Calculated properties

When an As dangling bond (back-bonds to one As, one Ga and one In) near Al2O3 on In0.5Ga0.5As(001) with an As-terminated surface (1.3 Å into the In0.5Ga0.5As from interface 1, the upper As-terminated (001) face of In0.5Ga0.5As against Al2O3, total charge 0, reaction: As-H → bare As + H on a nearby anion) is calculated with RPBE (remark: one path at one site in one model; not checked against measurements), the energy barrier from the initial state to the transition state is 1.43 eV.

When a bilayer of GaSe-type Ga2SSe (S-Ga-Ga-Se from the bottom) on SnS2 sliding from AbC AccA to AbC BaaB stacking (sites lettered from the bottom, anions in capitals, strained to a common lattice) is calculated with rev-vdW-DF2 (remark: not checked against measurements), the lattice constant a is 3.685 Å, the Δ(V_vac,top − V_vac,bottom) is -54.9 mV and the half the magnitude of the change in 2D out-of-plane polarization on switching is 0.243 pC/m.

We ran r2SCAN + harmonic transition-state theory on B migration by the interstitial mechanism in Ti2AlN [P63/mmc] (in the fastest direction, within the (001) plane, under 1 bar each of B2H6 and H2, as if the solution stayed dilute and no compound formed) (remark: not checked against measurements) and found that its base-10 logarithm of the permeability in atoms per meter per second at 100 °C is 2.0.

When HfO2 + 6.25 at.% Ca (cation basis), orthorhombic Pbca, antipolar, with 3.12% of O sites empty to balance the dopant charge (clamped to the polar phase's (111) plane at +2% biaxial strain, in its own lowest orientation, one quasi-random Hf30Ca2O62 cell) is calculated with r2SCAN (remark: not checked against measurements), the shortest pseudocubic lattice parameter is 5.060 Å, the intermediate axis length of the pseudocubic unit cell is 5.139 Å and the largest pseudocubic lattice parameter is 5.291 Å.

We ran LAK on r2SCAN geometries on an O atom (bonded to 3 Ga at 1.84 to 1.96 Å) in a-GaZnO (Ga:Zn = 5:1) (defect-free, quenched sample 8) (remark: such values missed their lab check; a learned potential made the glass) and found that its electric quadrupole coupling constant C_Q of the O-17 nucleus is 4.47 MHz.

When the reaction CH3N(CH2)CH2CH2N(CH3)CH3* → CH3N(CH)CH2CH2N(CH3)CH3* + H* on Al-terminated Ni2Al3(10-11) is calculated with optB88-vdW//rev-vdW-DF2 (remark: the same calculation in rev-vdW-DF2 missed its lab check; the barrier may be too low, as DFT didn't follow the whole path), the transition-state energy relative to the adsorbed reactant is 1.21 eV.

When gaseous MoCp2H (name: bis(cyclopentadienyl)hydridomolybdenum) is calculated with binary-encounter-Bethe (BEB) theory on G0W0 levels//ωB97X-D3(BJ) (remark: not checked against measurements), the electron collisional ionisation rate coefficient in a Maxwellian plasma with kT_e = 2 eV is 2.8e-15 m³/s, the electron collisional ionisation rate coefficient in a Maxwellian plasma with kT_e = 3 eV is 1.4e-14 m³/s, the electron collisional ionisation rate coefficient in a Maxwellian plasma with kT_e = 5 eV is 6.4e-14 m³/s and the electron collisional ionisation rate coefficient in a Maxwellian plasma with kT_e = 10 eV is 2.7e-13 m³/s.

We ran PBEsol on r2SCAN geometries on Rh in solid solution in ZrB2 [P6/mmm, No. 191] (rich limits set by the pure elements or spontaneous vacancies, ignoring other compounds) (remark: not checked against measurements; may not be converged with the cell's size; this route is in doubt) and found that its equilibrium activation energy for diffusion by the interstitial mechanism, relative to its most stable site (Zr-rich limit) is 7.71 eV and its equilibrium activation energy for diffusion by the interstitial mechanism, relative to its most stable site (B-rich limit) is 8.86 eV.

When the reaction cyclo[CH2CH2CH2CH2CH]* → cyclo[CH2CH2CH2CHCH]* + H* on Al/Cu-terminated η2-CuAl(001) (axes b < c < a) is calculated with rev-vdW-DF2, the d_TS(C-H), breaking bond is 1.96 Å, the modulus of the imaginary harmonic frequency of the transition structure on a rigid slab is 273 cm⁻¹, the Bader charge on the adsorbate in the transition state (net) is -0.81 e and the ΔE_ZPE‡ for the forward reaction is -0.13 eV.

We ran HSE06 ΔSCF on r2SCAN geometries on As on Si's site next to Si on C's site in 4H-SiC [P63mc] (4H polytype, charge -1, on the C site with 4 Si at 1.88 to 1.90 Å and the Si site with 4 C at 1.88 to 1.89 Å, atom: Si with 3 Si at 2.17 to 2.19 Å and 1 As at 2.23 Å, part of the defect) (remark: such values missed their lab check; the frozen core may make Si's shifts 10 to 20% too large) and found that its Si 2p core-level binding energy shift relative to the average over Si sites in the perfect crystal is -2.82 eV.

We ran HSE06 on the Ga_{Hf}–Ga_{Hf} complex in ordered Hf0.5Zr0.5O2 [Pc, No. 7] (polar orthorhombic phase, Hf and Zr in alternate (001) planes, charge -1, spin 1/2, about C1 symmetry, nucleus: O with 1 Hf at 2.04 Å, 1 Ga at 2.16 Å, 1 Zr at 2.16 Å and 1 O at 2.27 Å, 2.27 Å from the atom with the most spin) (remark: this charge is never the stable one) and found that its isotropic ¹⁷O hyperfine constant A_iso is -65.7 MHz, its ¹⁷O dipolar hyperfine coupling T (A∥ = a_iso + 2T) is -42.8 MHz, its ¹⁷O nuclear quadrupole coupling e²Qq/h is -3.38 MHz, its η_Q is 0.34, its net spin within the atom's Voronoi cell is 0.257 electrons and its s-projected spin magnetization within the atom's PAW sphere is 0.010 electrons.

We ran HSE06 on r2SCAN geometries on an In atom (bonded to 6 O; to 5 O without the defect; 2.50 Å from the defect) at interstitial H (charge -1; as a hydroxyl; nearest metals Zn at 2.3 Å, In at 2.5 Å, In at 2.7 Å, In at 2.8 Å and In at 2.9 Å) in a-InZnO (In:Zn = 2:1) (remark: such values missed their lab check, which had only other elements; a learned potential made the glass; it may ionize in a larger cell; metals trap two of the electrons, and in HSE06 such forms are almost never as stable as charge +1; the sign means little, as η is near 1) and found that its ¹¹⁵In C_Q is 181 MHz.

When one F atom replacing one O atom in amorphous Ga-Zn oxide (Ga:Zn atomic ratio 1:5) (mean over 5 sites with 4 Zn around the replaced O) is calculated with HSE06 (remark: a learned potential made the glass; not checked against measurements; some of its traps are shallow in r2SCAN, and may ionise in a larger cell), the (+1/-1) charge transition level below the CBM is -0.30 eV.

We ran r2SCAN+rVV10 on Re_{Al} in ordered AlSb0.5As0.5 [P-4m2, No. 115] (an ordered alloy) (remark: the spin is unsure) and found that its unpaired-spin count for q = +2 is 2, its unpaired-spin count for q = 0 is 0.0 and its on-site magnetic moment of Re in the +2 charge state, integrated over the PAW sphere is 1.61 Bohr magnetons.

We ran RPBE//rev-vdW-DF2 on CoI2 adsorbed on Co/Si-terminated CoSi2(110) (remark: the same calculation in rev-vdW-DF2 missed its lab check on binding energies) and found that its Gibbs adsorption energy within the harmonic approximation at 200 °C and 10 Pa is -1.20 eV, its Gibbs adsorption energy within the harmonic approximation at 300 °C and 10 Pa is -0.92 eV and its Gibbs adsorption energy within the harmonic approximation at 400 °C and 10 Pa is -0.64 eV.

We ran rev-vdW-DF2//r2SCAN+rVV10 on the etch step HCl(g) → Cl (on 1 Ti) + H (on 1 O), with the surface's Ti-O parted (HCl splitting its H-Cl bond, starting over Ti and O) on bare anatase TiO2(001) surface (1.28 nm² cell) (remark: not checked against measurements; other bonds change too; the surface is metastable, as it has a lower form) and found that its reaction energy of the same dissociation from separated reactants to the lowest-energy product found (bonding may differ from the equation) is -2.04 eV.

We ran r2SCAN+rVV10 on rescaled rev-vdW-DF2 geometries on a layer of atomically adsorbed O on the Si-terminated PtSi(011) face (axes b < a < c, 5.1 O atoms/nm²) (remark: the same calculation in rev-vdW-DF2 missed its lab check on pure metals; the layer reconstructs the surface, and other reconstructions may be lower) and found that its average adsorption energy per O atom relative to H2O(g) − H2(g), negative if exothermic is -1.24 eV.

We ran r2SCAN ΔSCF on HSE06 geometries on a C atom (bonded to 1 B at 1.64 Å and 3 Si at 1.90 to 1.91 Å; bonded to the added B; 1.3 Å into the 4H-SiC from the interface at the Si face (0001) of 4H-SiC) at a Si dangling bond (backed by three C) with B in place of the Si (charge 0; 1.2 Å into the 4H-SiC from the interface at the Si face (0001) of 4H-SiC) in a stack of SiO2 on the basal planes of 4H-SiC (remark: atoms' shifts narrowly missed their lab check; one small model of the interface) and found that its C 1s core-level shift relative to the mean binding energy inside defect-free 4H-SiC is 0.18 eV.

We ran r2SCAN+rVV10//rev-vdW-DF2 on the reaction Al(hfac)Cl2* → AlCl2* + hfac* on Al/Cu-terminated θ-CuAl2(101) (hfac: hexafluoroacetylacetonate) (remark: the same calculation in rev-vdW-DF2 missed its lab check; the surface itself rearranges; DFT didn't follow the whole path) and found that its transition-state energy relative to the adsorbed reactant is 0.97 eV.

When the Sn_{Hf}–Sn_{Hf} complex in m-HfO2 (charge +1, spin 1/2, about C1 symmetry, nucleus: O with 2 Sn at 2.05 to 2.10 Å and 1 Hf at 2.10 Å, 2.7 Å from the atom with the most spin) is calculated with r2SCAN on HSE06 geometries (remark: in a test radical the isotropic part was over 25% off the all-electron value), the isotropic ¹⁷O hyperfine constant A_iso is -9.13 MHz and the ¹⁷O dipolar hyperfine coupling T (A∥ = a_iso + 2T) is -12.3 MHz.

We ran r2SCAN on TaAl3 [I4/mmm, No. 139] (D022 structure, in compression along [110], other stresses relaxed) and found that its d(Al–Al) of the most stretched bond at a compressive strain of 10% is 2.734 Å and its d(Al–Al) of the most stretched bond at a compressive strain of 12% is 2.741 Å.

When a single Na adatom on bare InP(110) is calculated with r2SCAN+rVV10 (remark: this method missed its lab check on metal adatoms), the energy change on adsorbing an isolated atom on the surface (negative if bound) is -1.772 eV.

We ran RPBE//rev-vdW-DF2 on ZrCp2Cl adsorbed on Si-terminated ZrSi2(021) (axes c < a < b) (remark: the same calculation in rev-vdW-DF2 missed its lab check) and found that its formation energy taking Zr(s), CH4(g), HCl(g) and H2(g) as the reference states is 9.75 eV.

When the aqueous cleavage of the Si-N bond of Si(SiH3)2(NH2)-NHSiH3 (a cluster model of silicon-rich nitride) by water (helped by H3PO4) (3 further explicit waters, etchant at 1 mol/L, associative path) is calculated with LC-ωPBE-D3(BJ)/SMD//B3LYP-D4 (remark: this method missed its lab check), the G(reactant complex) − G(separated reactants) at 25 °C is -6.3 kJ mol⁻¹, the free-energy difference at 25 °C (first intermediate, an adduct, minus separated reactants) is -16.1 kJ mol⁻¹, the ΔG of TS2 vs. separated reactants (H transfer, 25 °C) is -5.5 kJ mol⁻¹, the free energy of intermediate 2 (an adduct) with respect to the isolated reactants at 25 °C is -34.1 kJ mol⁻¹, the G_rel of the 3rd TS (Si-O bond-forming step, T = 25 °C, zero at separated reactants) is 3.4 kJ mol⁻¹ and the relative free energy ΔG of the adduct INT3 at 25 °C with the separated reactants as reference is -2.8 kJ mol⁻¹.

We ran binary-encounter-Bethe (BEB) theory on G0W0 levels//ωB97X-D3(BJ) on gaseous Pb(OH)3 (name: trihydroxolead) (remark: this method missed its lab check; too low, as an outer core shell is left out) and found that its peak total electron-impact ionisation cross-section is 10.2 Å².

We ran r2SCAN ΔSCF on r2SCAN+rVV10 geometries on a C atom (in C5H7O2, which has no bond to the surface; bonded to 3 H and C; one of 2 alike) of reacted acetylacetone (enol) (split into C5H7O2 (with no bond to the surface) and H (on N)) on β-Si3N4 (10-10) facet functionalized with NH2 at 4.5/nm² and NH at 4.5/nm² (coverage 0.76 per nm²) (remark: not checked against measurements; other products may be lower) and found that its C 1s chemical shift relative to C bonded to 3 H and C in gas-phase Hacac, mean of 2 such atoms is -1.81 eV, its initial-state part of the C 1s shift (relative to C bonded to 3 H and C in gaseous Hacac, a mean over 2 such atoms) is -0.72 eV and its final-state (screening) part of the C 1s shift (relative to C bonded to 3 H and C in gaseous Hacac, a mean over 2 such atoms) is -1.09 eV.

When SnO2 [P42/mnm] (rutile-type structure, in tension along [001], other stresses relaxed) is calculated with r2SCAN (remark: past the first instability in r2SCAN), the tensile stress (true) at 22.5% extension is 35.2 GPa, the tensile stress (true) at 25% extension is 35.9 GPa, the tensile stress (true) at 27.5% extension is 36.0 GPa, the tensile stress (true) at 30% extension is 36.0 GPa, the tensile stress (true) at 32.5% extension is 35.6 GPa and the tensile stress (true) at 35% extension is 35.1 GPa.

We ran r2SCAN on a Zn atom (with a share of the trapped electrons; neighbours O at 1.96, 1.96 and 2.19 Å; nearest metal Ga at 2.51 Å; 1.58 Å from the defect) at an O vacancy holding one H (charge -1; as H on metal; the missing O was bonded to 1 Ga and 2 Zn; nearest metals Zn at 1.6 Å, Ga at 1.7 Å, Zn at 2.1 Å, Zn at 3.2 Å and Ga at 3.3 Å) in non-crystalline In–Ga–Zn oxide with [In]:[Ga]:[Zn] = 1:1:2 (remark: not checked against measurements; a learned potential made the glass; it may ionize in a larger cell; metals trap two of the electrons, and in HSE06 such forms are almost never as stable as charge +1; without the cell's charged background, about 0.2 eV higher per unit of positive charge; with the core hole its sign may differ) and found that its Zn 1s binding energy shift in the initial-state approximation, relative to the Zn mean in the pristine film is 0.23 eV and its defect-induced initial-state shift in the Zn 1s binding energy of the same atom is 0.68 eV.

We ran HSE06 on Re on Mo's site beside O on Se's site in free-standing monolayer 2H-MoSe2 (remark: a hybrid suits the metal reservoir poorly; not checked against measurements) and found that its formation energy when neutral (from hcp Re, O2 gas, bcc Mo and solid Se) is 0.68 eV.

We ran LC-ωPBE-D3(BJ)/SMD//B3LYP-D4 with no outer waters on the addition of C3H4N2 to [Pb(C3H4N2)(H2O)4]²⁺ to form [Pb(C3H4N2)2(H2O)4]²⁺ in aqueous solution (ligand, in any protonation state: pyrazole) (remark: the same calculation in ωB97M-V/SMD missed its lab check; the method's mean absolute error on like measurements is 10.4 log units) and found that its common logarithm of the equilibrium binding constant at 25 °C is -0.8.

When the band of the Ge-N stretch of N bonded to two C and Ge (one mode per cell) at the reacting site after the step SiMe3(NMe2) → SiMe3* + NMe2* on clean (100) face of germanium with p(2×2)-ordered buckled dimers (1.3 nm² cell) is calculated with rev-vdW-DF2 (remark: not checked against measurements; the product may have lower forms), the integrated IR absorption intensity per cell, polarised along the surface normal is 3.1 km/mol.

When the ligand transfer F* + HI → I* + HF, which hands I to a top Al atom (originally bonded to 2 O and 2 F) on amorphous Al2O3 with 7.2 F per nm² (1.11 nm² cell) is calculated with transition-state theory on HSE06-D3(BJ)//r2SCAN+rVV10 (remark: r2SCAN+rVV10 missed its lab check on barriers; a lower path may exist; one patch of a glass that a learned potential made; the barrier may be largely the molecule's release from another site; the surface is metastable, as it has a lower form), the log10 of the rate per vacant site in s⁻¹ for barrier crossing from the gas phase, 1 Torr and 150 °C is -0.6, the log10 of the rate per vacant site in s⁻¹ for barrier crossing from the gas phase, 1 Torr and 250 °C is 0.0, the log10 of the rate per vacant site in s⁻¹ for barrier crossing from the gas phase, 1 Torr and 350 °C is 0.4, the log10 of the surface reaction rate constant in s⁻¹ at 150 °C, from the adsorbed state is 2.2, the log10 of the surface reaction rate constant in s⁻¹ at 250 °C, from the adsorbed state is 4.1 and the log10 of the surface reaction rate constant in s⁻¹ at 350 °C, from the adsorbed state is 5.4.